## SrPd3Au9 (C2/m)
DFT (r2SCAN) results
volume-specific absorption cross-section σ_abs/V of a small sphere in H₂O (400–700 nm): 21 μm²/μm³
volume-specific absorption cross-section σ_abs/V of a small sphere in H₂O (700–1350 nm): 5.5 μm²/μm³

## CoNi2Pt (Pmm2)
DFT (r2SCAN) results
L*: 86
CIE a*: 1
color parameter b*: 1
chroma C*: 1

## YMgZn4 (F-43m)
DFT (r2SCAN) results
d_NN(Zn–Zn): 2.63 Å
shortest Mg–Zn distance: 3.11 Å
shortest Y–Zn distance: 3.11 Å

## KSrAsO4 (P212121, no. 19)
DFT (r2SCAN) results
electron effective mass: 0.47 m0

## Sr3ScIrO6 (R-3c, no. 167)
DFT (r2SCAN) results
mean Sr Bader volume: 16.0 Å³
mean Sc Bader volume: 9.0 Å³
mean Ir Bader volume: 12.8 Å³
mean O Bader volume: 13.4 Å³

## ScZr2Cu2 (P4/mbm)
DFT (r2SCAN) results
hyperbolic window width: 0.00 eV
mean imaginary dielectric constant ε₂ due to interband transitions at wavelengths of 800 to 2500 nm: 51

## Sr2HoNbO6 (P21/c, no. 14)
hybrid DFT (HSE06) results
remark: 4f levels left out
theoretical E_g: 4.88 eV

## Ta3SiS6 (P63/mcm, no. 193)
DFT (r2SCAN) results
average net Bader charge per Ta atom: 1.66 e
average net Bader charge per Si atom: 1.14 e
average net Bader charge per S atom: -1.02 e